{"formula": "bilayer of BiTeI (I-Bi-Te from the bottom) on BiTeI (Te-Bi-I from the bottom) in AbC AcB stacking", "case": "sites lettered from the bottom, anions in capitals", "xc": "optB86b-vdW", "remark": "not checked against measurements", "VBM energy with the top-side vacuum level set to zero [eV]": -5.643, "conduction band edge with respect to the vacuum level above the slab [eV]": -4.200}
{"formula": "aluminum nitride", "case": "Be on the Al site (BeAl), charge 0, C3v symmetry, atom: the defect's Be, with 3 N as neighbours", "xc": "HSE06 at r²SCAN's lattice", "highest single-atom vibrational wavenumber with all other atoms frozen [cm-1]": 655}
{"formula": "a-InGaZnO (In:Ga:Zn = 10:1:1)", "case": "O atom (neighbours In at 2.09 Å (which has 5 O), In at 2.15 Å (5 O), In at 2.18 Å (6 O)), defect-free, quenched sample 1, 1 eV broadening, energy scale calibrated to ZnO's measured peak", "xc": "LAK with a full core hole on r²SCAN geometries", "remark": "such values missed their lab check; a learned potential made the glass", "oxygen K-edge XAS onset (0.25 Mb cross-section threshold) [eV]": 531.20, "O K-edge XAS centroid (528–548 eV) [eV]": 538.30, "location of the 1st of 2 maxima in the O K-edge absorption cross-section [eV]": 532.9, "photon energy of O K-edge absorption peak 2 of 2 [eV]": 540.1}
{"formula": "Bi5 on S-deficient monolayer MoS2 (freestanding, one S vacancy per 16 top S sites)", "case": "lowest heaped or upright form", "xc": "r²SCAN+rVV10", "closest Bi···Bi contact within the cluster [Å]": 2.96, "shortest bond length to surface Mo [Å]": 2.88, "Bader net charge on the supported cluster (positive = electron-deficient) [e]": 0.62, "μ_spin(cluster), Hirshfeld [μ_B]": 0.4, "E_adh, frozen free-cluster reference (positive = bound) [eV]": 3.60}
{"formula": "second transition state in the aqueous cleavage of the Si-N bond of Si(OPO(OH)2)(OH)2-NHSiH3 (a cluster model of nitride in phosphoric acid) by water (helped by NH3)", "case": "3 further explicit waters, etchant at 1 mol/L, associative path; at this point: Si-N breaks", "xc": "B3LYP-D4/C-PCM", "Si–N_LG distance (LG: leaving group) [Å]": 2.662, "imag. freq. (abs. value) [cm-1]": 76}
{"formula": "the reaction Rh(cyclo[CCHCHCHCH])(CO)2* → Rh(CO)2* + cyclo[CCHCHCHCH]* on Rh(100)", "xc": "harmonic transition-state theory on r²SCAN+rVV10//rev-vdW-DF2", "remark": "the same calculation in rev-vdW-DF2 missed its lab check on barriers", "base-10 logarithm of the per-site reverse rate constant in s⁻¹ at 300 °C and unit coverages": 11.6}
{"formula": "tantalum nitride", "sg": "P-6m2, hexagonal", "case": "cleavage along a (10-10) plane doped with Si at N sites, WC-type structure, 2.95 Si per nm² or 1 per 4 primitive cells of the plane, neutral cell, cut between atomic planes 1.70 Å apart, with N outermost on one side and Ta on the other", "xc": "RPBE on rescaled r²SCAN geometries", "remark": "not checked against measurements; may be of another magnetic state; the guest affects this cut only indirectly", "change in rigid work of separation per Si atom relative to the pure crystal [eV]": -1.38, "maximum traction under rigid separation (estimated at the r2SCAN peak-traction opening) [GPa]": 47.6, "relative change in cohesive strength vs. the pure crystal (estimated at the r2SCAN peak-stress separation) [%]": -13.9}
{"formula": "clean Ge(100)-p(2×2) with buckled dimers", "case": "C atom (in C5H5; bonded to H and 2 C; C-C 1.36 to 1.45 Å; one of 2 alike) of the adsorbed product of the step MgCp2 → Mg(C5H5)* + C5H5*, coverage 0.78 per nm²", "xc": "HSE06 ΔSCF on r²SCAN+rVV10 geometries", "remark": "its lab check passed, but had no case like this; the product may have lower forms", "EB(C 1s) (adsorbate-free surface E_vac = 0, calibrated to one experimental line) [eV]": 288.92}
{"formula": "In2O3 in the amorphous state", "case": "O atom (neighbours In at 2.12 Å (which has 4 O), In at 2.15 Å (6 O), In at 2.32 Å (6 O), In at 2.35 Å (6 O); 3.56 Å from the defect) at interstitial H (charge -1; as H on metal; nearest metals In at 2.0 Å, In at 2.1 Å, In at 2.4 Å, In at 2.8 Å and In at 3.3 Å)", "xc": "HSE06 on r²SCAN geometries", "remark": "such values missed their lab check; a learned potential made the glass; usually not the lowest form at this charge", "¹⁷O QCC (C_Q) [MHz]": 4.47, "ηQ": 0.62}
{"formula": "β-Si3N4(0001) with 6.0 NH2/nm² and 6.0 NH/nm²", "case": "those unreacted N-H bonds that were held in place (15 per cell) around the step Ru(dmbd)(CO)3 → Ru(dmbd)(CO)2* + CO (dmbd = 2,3-dimethylbutadiene), 1.5 nm² cell", "xc": "finite-field PBEsol", "remark": "not checked against measurements; each bond is taken as a local mode", "summed IR stretch intensity (before the step, E ⊥ surface) [km/mol]": 172}
{"formula": "amorphous Al2O3 with 7.2 F per nm²", "case": "ligand transfer F* + HCOOH → HCOO* + HF, which hands HCOO to a top Al atom (originally bonded to 2 O and 2 F), 1.11 nm² cell", "xc": "rev-vdW-DF2//r²SCAN+rVV10", "remark": "r2SCAN+rVV10 missed its lab check on barriers; no saddle was found; one patch of a glass that a learned potential made; the barrier may be largely the molecule's release from another site; the ligand ends on another atom; the surface is metastable, as it has a lower form", "intrinsic barrier from the adsorbed state [eV]": 1.06}
{"formula": "clean (110) surface of RuAl", "case": "C atom (bonded to 3 H and N; C-N 1.47 Å; one of 6 alike) of intact adsorbed Ti(NMe2)4, coverage 1.00 per nm²", "xc": "RPBE ΔSCF on r²SCAN+rVV10 geometries", "remark": "not checked against measurements", "core-level C 1s binding-energy shift (relative to C bonded to 3 H and N in gaseous Ti(NMe2)4, a mean over 8 such atoms, after adding the adsorbate-free surface's work function) [eV]": -0.78}
{"formula": "SiHI2 adsorbed on Si-terminated TaSi2(10-12) precovered with 3.9 N(CH3)2 per nm²", "case": "1.53 nm² cell", "xc": "rev-vdW-DF2", "remark": "the layer rearranges into a higher form than its reference, and a lower one may exist", "nearest-neighbour I_ads–Ta_surf distance [Å]": 3.03, "nearest-neighbour Si_ads–Ta_surf distance [Å]": 2.57, "shortest Si_ads–Si_surf distance [Å]": 2.72, "longest I-Si bond length in the adsorbate [Å]": 2.81, "Si–H bond distance in the adsorbate [Å]": 1.51}
{"formula": "bilayer of H-MoSTe (S-Mo-Te from the bottom) in AbA CaC stacking", "case": "sites lettered from the bottom, anions in capitals", "xc": "r²SCAN+rVV10", "remark": "not checked against measurements; rough, as the gap is nearly or fully closed", "VBM at Γ relative to the vacuum level above [eV]": -3.433, "projected weight of the highest-energy valence band state on layer 1 from the bottom [%]": 98, "projected weight of the highest-energy valence band state on layer 2 from the bottom [%]": 2, "E_CBM(K) − E_vac (top side) [eV]": -3.443, "fraction of the CBM state localized on layer 1 from the bottom [%]": 0.00, "fraction of the CBM state localized on layer 2 from the bottom [%]": 100}
{"formula": "centrosymmetric orthorhombic (Pbcn) HfO2 with Si dopants on 3.12% and Sn dopants on 3.12% of the metal sites", "case": "stress-free, one quasi-random Hf30SiSnO64 cell", "xc": "r²SCAN+rVV10", "remark": "not checked against measurements", "ΔE relative to the polar Pca2_1 phase [meV per formula unit]": 32.4}
{"formula": "CaMgSi2O6 in the amorphous state", "case": "reaction Si-O + NH3 → Si-NH2 + H-O of one molecule with one Si-O bond, at one 1.68 Å bond picked as typical, with the attacked Si bonded to 4 O, and the leaving O to 2 Si and 1 Ca at angles of 89° and 124° to the bond", "xc": "r²SCAN+rVV10", "remark": "a learned potential made the glass", "calculated gamma-point energy gap of the simulation cell before exposure to the molecule [eV]": 4.63, "calculated Γ–Γ gap of the periodic cell at the reactant-complex geometry [eV]": 4.45, "calculated zone-center band gap of the reacted supercell [eV]": 4.63}
{"formula": "hafnium carbide", "sg": "Fm-3m, cubic", "case": "Al in an interstitial position (Al_i)", "xc": "RPBE on r²SCAN geometries", "remark": "not checked against measurements", "Al defect formation energy (reference: elemental bulk Al) [eV]": 6.18}
{"formula": "IrSi", "sg": "Pnma", "case": "Ag migration by the vacancy mechanism, on Ir's site, paired with a vacancy of Ir, axes b < a < c", "xc": "PBEsol on r²SCAN geometries", "remark": "not checked against measurements", "solute–vacancy binding enthalpy at 0 K (positive when the pair is bound) [eV]": 0.06}
{"formula": "non-crystalline In-Zn oxide of metal composition In:Zn = 1:3", "case": "Zn atom (neighbours O at 1.95, 2.00, 2.14 and 2.19 Å; H at 1.65 Å; nearest metal Zn at 2.79 Å; 1.65 Å from the defect) at interstitial H (charge -1; as H on metal; nearest metals Zn at 1.7 Å, Zn at 1.8 Å, Zn at 2.4 Å, Zn at 3.0 Å and Zn at 3.3 Å)", "xc": "LAK on r²SCAN geometries", "remark": "such values missed their lab check; a learned potential made the glass; it may ionize in a larger cell; usually not the lowest form at this charge", "⁶⁷Zn quadrupolar coupling constant C_Q [MHz]": 8.3, "ηQ": 0.53}
{"formula": "AlH3(N(CH3)3)(a) → AlH2(N(CH3)3)(a) + H(a) over Mo (110) at an I precoverage of 5.3 per nm²", "case": "1.12 nm² cell", "xc": "RPBE//rev-vdW-DF2", "apparent activation barrier, referenced to the gas-phase reactant [eV]": -0.70, "transition-state destabilization relative to the clean surface, both energies referenced to the gas (positive = less stable) [eV]": 1.81}
{"formula": "Na_Ni substitutional defect in amorphous Ni50Zr50", "case": "mean over sites", "xc": "DFT-r2SCAN", "remark": "not checked against measurements; a learned potential made the glass; only 2 sites gave a value", "substitution energy with bulk Na and bulk Ni as reference states [eV]": 3.33}
{"formula": "short-circuited Pt(111)/Hf0.5Zr0.5O2(111)/Pt(111) capacitor with the film in the ferroelectric Pca2_1 phase", "case": "6 cation planes thick, ordered alloy, fcc Pt strained to fit the film, abrupt single-domain model, polarization counted from cubic fluorite, with Nb in place of all the outermost cations and 1/2 O added for each outermost cation at its top interface, at the top electrode", "xc": "r²SCAN+rVV10", "remark": "this method missed its lab check; an electrode reconstructed; rough, as the potential in the film isn't linear; includes any change in the interface's bonding", "electron barrier change ΔΦn upon polarization switching (away from the electrode minus toward it) [eV]": -0.04, "effective screening length λ [Å]": -0.005}
{"formula": "the reaction SiCl4* → SiCl3* + Cl* on Si-terminated NbSi2(10-12) precovered with 5.2 I per nm²", "case": "1.53 nm² cell", "xc": "harmonic transition-state theory on RPBE//rev-vdW-DF2", "remark": "the surface itself rearranges; may be too fast, as any rise to the separated fragments isn't counted; the reactant is unbound in this method, so this means little", "log10 of the forward rate coefficient in s⁻¹ at 200 °C": -10.0, "log10 of the forward rate coefficient in s⁻¹ at 300 °C": -6.1, "log10 of the forward rate coefficient in s⁻¹ at 400 °C": -3.5}
{"formula": "hydrogenated a-Si containing 10 atomic percent hydrogen (represented by H12Si108)", "case": "reaction Si-Si + HCl → Si-Cl + H-Si of one molecule with one Si-Si bond, at one 2.33 Å bond picked for a low transition state, with the attacked Si bonded to 4 Si, and the leaving Si to 4 Si at angles of 89°, 111° and 134° to the bond", "xc": "rev-vdW-DF2 on r²SCAN+rVV10 geometries", "remark": "barely checked against measurements; a learned potential made the glass; other bonds change too; some cells of the glass have a lower form; probably about 0.2 eV too low, to judge by coupled cluster on molecules", "transition-state energy relative to the gas-phase molecule and pristine glass [eV]": 0.08}
{"formula": "low-density a-InGaZnO4 (ρ = 4.75 g/cm³)", "case": "O atom (bonded to 1 In and 2 Ga; 3.21 Å from the defect) at an O vacancy holding two H (charge 0; as two H on metals; the missing O was bonded to 1 In and 3 Zn; nearest metals Zn at 1.8 Å, In at 1.9 Å, Zn at 2.0 Å, Zn at 3.2 Å and Zn at 3.2 Å)", "xc": "HSE06 on r²SCAN geometries", "remark": "such values missed their lab check; a learned potential made the glass; includes a lasting rearrangement of the glass", "¹⁷O QCC (C_Q) [MHz]": 5.93}
{"formula": "Ni(CO)4* dissociation to Ni(CO)3* and CO* on the Si-terminated NiSi2(111) surface at a precoverage of 5.2 I nm⁻²", "case": "1.15 nm² cell", "xc": "RPBE//rev-vdW-DF2", "remark": "only an estimate, as no saddle converged", "apparent activation barrier, referenced to the gas-phase reactant [eV]": 2.60}
{"formula": "AlP (F-43m) with Mg on 3.12% of the Al sites (7.6×10²⁰ cm⁻³)", "case": "periodic array of neutral dopants, at the undoped r2SCAN lattice, no spin-orbit coupling", "xc": "LAK on r²SCAN geometries", "remark": "not checked against measurements", "Fermi level position below the valence band maximum of the undoped host at the same hole concentration with a jellium background [eV]": 0.128}
{"formula": "WO3 in the amorphous state", "case": "reaction W-O + H2 → W-H + H-O of one molecule with one W-O bond, at one 1.69 Å bond picked as typical, with the attacked W bonded to 5 O, and the leaving O to 1 W", "xc": "r²SCAN+rVV10", "remark": "a learned potential made the glass; its cells are open ones, with large voids; reducing the cations instead may be far more favourable; the attacked bond doesn't fully break", "zero-point correction to ETS, with the free gas and the empty glass as reference [eV]": 0.11, "ΔZPE of reaction (vs. free molecule + bare glass) [eV]": 0.24}
{"formula": "MoC", "sg": "P-6m2", "case": "Os migration by the vacancy mechanism, on C's site, paired with a vacancy of C", "xc": "PBEsol on r²SCAN geometries", "remark": "not checked against measurements; the host rearranges differently round the pair and the lone vacancy", "solute–vacancy binding enthalpy at 0 K (positive when the pair is bound) [eV]": 1.35}
{"formula": "O vacancy with added NH near the interface of amorphous Al2O3 on ZnO(11-20)", "case": "0.5 Å into the amorphous Al2O3 from interface 1", "xc": "DFT-HSE06", "remark": "one site in one model; the passivant doesn't stay bonded at the defect", "total spin magnetic moment (q = +1) [μ_B]": 1, "Hirshfeld spin population of the most spin-polarized atom, N, charge state +1 [μ_B]": 0.72}
{"formula": "cubic yttria", "case": "H in an interstitial position neighboring Zr on the Y site (H_i–Zr_Y), charge -1, C1 symmetry, local vibrational mode: the 2nd highest of 3", "xc": "PBEsol at r²SCAN's lattice", "harm. freq. [cm-1]": 1062}
{"formula": "non-crystalline In-Ga oxide of metal composition In:Ga = 1:1", "case": "O atom (bonded to 2 In and 1 Ga at 1.82 to 2.09 Å), defect-free, quenched sample 7", "xc": "DFT-r2SCAN", "remark": "such values missed their lab check; a learned potential made the glass", "¹⁷O QCC (C_Q) [MHz]": 4.50, "ηQ": 0.26}